DFT results

formula & symmetry & case & theory & remark & defect formation enthalpy ΔH$_{f}$ [eV] \\
\hline
FeCoNi & P3m1, trigonal & neutral Fe-site vacancy, vs. pure elements, 27 atoms/cell & DFT (PBE) & - & 1.51 \\
TiMoS$_{2}$Se$_{2}$ & P3m1, trigonal & neutral Se-on-S antisite (next to 3 Mo), vs. pure elements, 24 atoms/cell & PET-OMat-S (machine-learned potential) & doubtful: it includes the strain energy of another functional's geometry & 0.18 \\